Computed values

compound & symmetry & case & expt. & functional & result \\
\hline
Na$_2$TcPb & P-6m2 & - & - & r²SCAN & volumetric mass density 5.83 g cm⁻³; formation energy ΔE$_{cp}$ relative to the most competing phases 52 meV per atom; crystal binding energy relative to isolated atoms 2.94 eV per atom; density of states at the Fermi energy 0.48 per eV per atom \\
Na$_7$BiSn$_2$O$_{10}$ & C2 & - & - & HSE06 & computed lowest direct bandgap 2.17 eV; computed electronic band gap E$_g$ with SOC included 2.10 eV \\
ordered Sr$_{0.5}$Ca$_{0.5}$FeAs$_{1.5}$P$_{0.5}$ & Pm & - & - & r²SCAN & ΔE$_f$ -0.78 eV per atom \\
MnFe$_6$Si & Cmmm & - & - & r2SCAN+DMFT at 600 K with a fixed double counting & smaller of the magnetic-ion shares of the valence and conduction band edge states in DMFT, taken as 0 when no gap exists or a wide band sets it 0.00 % \\
PNO$_5$ & P2$_1$ & - & - & r2SCAN+rVV10 & ΔE$_f$ -1.15 eV per atom \\
K$_2$MgGeTe$_4$ & I-42m & - & - & r²SCAN & bulk modulus 19 GPa \\
Cs$_2$Ga$_6$Ge$_3$Te$_{14}$ & P-3m1 & (10-10) face & - & r2SCAN+rVV10 & γ$_{surf}$ 0.30 J m-2 \\
LaZnO$_2$ & P4mm & - & - & r²SCAN & volumetric mass density 6.72 g cm⁻³; formation energy ΔE$_{cp}$ relative to the most competing phases 66 meV per atom; crystal binding energy relative to isolated atoms 5.42 eV per atom; density of states at the Fermi energy 0.04 per eV per atom \\
Ba$_2$MnF$_7$ & C2/c & - & - & r2SCAN+U & ΔE$_f$ -3.67 eV per atom \\
Ba2CaMnSe4 & Pnma & - & - & r²SCAN & volumetric mass density 4.62 g cm⁻³; formation energy ΔE$_{cp}$ relative to the most competing phases 55 meV per atom; crystal binding energy relative to isolated atoms 4.42 eV per atom \\
Ti$_5$Mn$_4$ & P-31m & - & - & PBEsol & computed energy band gap 0.00 eV \\
K$_3$Al$_2$Bi$_3$ & Cmcm & no spin & - & r²SCAN & V/N 34.7 Å^3/atom \\
magnesium orthosilicate & R-3 & - & Mg2SiO4 (Pnma): density = 3.222 g/cm³ (300 K) & r²SCAN & volumetric mass density 2.68 g cm⁻³; crystal binding energy relative to isolated atoms 5.81 eV per atom \\
MnV$_2$O$_5$ & C2/c & - & - & r2SCAN+U & magnetic moment 0.00 μB/atom \\
Ni$_2$Fe$_2$O$_5$ & C2/m & - & - & r2SCAN+U & modulus of rigidity 76 GPa; tensile modulus 201 GPa \\
NaFeCr$_2$O$_8$ & C2/m & - & - & r2SCAN+U & largest atom-resolved magnetic moment 3.99 μB; spontaneous magnetization 0.00 T; FM stabilisation energy against the most favourable competing order -7 meV per magnetic atom \\
Mn$_2$CoSi & P4/nmm & - & - & r²SCAN & volumetric mass density 6.81 g cm⁻³; formation energy ΔE$_{cp}$ relative to the most competing phases 45 meV per atom; crystal binding energy relative to isolated atoms 4.29 eV per atom; density of states at the Fermi energy 0.45 per eV per atom \\
ScTi3O6 & C2 & - & - & r2SCAN+U & computed energy band gap 1.17 eV \\
ZnHf$_2$O$_5$ & Pnma & - & - & r²SCAN & ΔE$_f$ -3.17 eV per atom \\
Y$_2$Mn$_2$O$_5$ & Pnma & - & - & r2SCAN+U & ΔE$_f$ -2.98 eV per atom \\
Cu$_3$Zn$_2$O$_5$ & C2 & - & - & r²SCAN & V/N 11.2 Å^3/atom \\
Be(SCN)$_2$ & P3m1 & - & - & HSE06 & computed lowest direct bandgap 1.37 eV \\
FeRu$_2$S$_6$ & Pca2$_1$ & no spin & - & r2SCAN+rVV10 & volumetric mass density 5.83 g cm⁻³; crystal binding energy relative to isolated atoms 4.75 eV per atom \\
Pr$_2$Cd$_3$Sb$_4$ & Pnma & - & - & r2SCAN+rVV10 & volumetric mass density 6.62 g cm⁻³; formation energy ΔE$_{cp}$ relative to the most competing phases 18 meV per atom; density of states at the Fermi energy 0.07 per eV per atom \\